crystal  space group  case  functional  result
Ti₂MoSe₃Te₃  P3m1  -  HSE06  N(E) within ~0.2 eV of EF 0.230 states/eV per atom
NiCoFeMn  I-4m2  pressurized to 6 GPa  MACE-MPA-0 (machine-learned potential)  cell volume per atom 11.0 Å3/atom